DFT results

compound & symmetry & case & method & remark & result \\
\hline
HZO (HfZrO₄) & Pc & Sr–Mg complex (SrHf–MgHf), an ordered alloy & r2SCAN meta-GGA & the host may rearrange around Mg_Hf–Sr_Hf(-2) & metastable transition level ε(−1/−2) measured from the VBM 0.32 eV; metastable transition level ε(−2/−3) measured from the VBM 1.25 eV \\
wurtzite GaN & P63mc & Cd on Ga's site next to Sc on Ga's site & HSE06 hybrid DFT & shallow levels aren't counted & most positive stable charge state 0 e; most negative thermodynamically stable charge state -1 e \\
CuNbO₃ & C2/m & Ti-for-Nb substitution (TiNb), site 4h at 0 0.2 0.5 & r²SCAN with HSE06 band edges & further charges may be stable & unpaired electron number in the q = 0 state 1; unpaired electron number in the q = -1 state 0.00 \\
MgZnMnF₆(10-11) & P-31c & top layer F, then F, Mn and Zn, from the bulk band edges & HSE06 hybrid DFT & - & EA 2.27 eV \\
Sr₂GaMoO₆ & P2₁/c & neutral O vacancy (VO), site 4e at 0.29 -0.0 0.25, O-rich & r²SCAN+U & - & net magnetic moment change Δμ 2 μB \\
ScHfN₂ & R-3m & - & r2SCAN meta-GGA & - & NN Hf–N separation 2.24 Å; NN Sc–N separation 2.27 Å \\
Ca₄GeN₄ & P2₁/c & N vacancy (VN), site 4e at 0.09 0.75 0.51, in the growth that favours it most & r²SCAN with HSE06 band edges & further charges may be stable & defect formation energy ΔHD,q (q = +3, EF = EV) -2.37 eV; defect formation energy ΔHD,q (q = +2, EF = EV) -1.91 eV; defect formation energy ΔHD,q (q = +1, EF = EV) -1.07 eV; defect formation energy ΔHD,q (q = 0, EF = EV) 1.36 eV \\
Co4Ga3Ge & P4/mmm & (110) surface, ending in Co4Ga3Ge over Co4Ga3Ge & r2SCAN meta-GGA & - & Co surface-atom displacement along the outward normal, referenced to the slab center -0.04 Å; Ga surface-atom displacement along the outward normal, referenced to the slab center 0.08 Å; Ge surface-atom displacement along the outward normal, referenced to the slab center 0.16 Å \\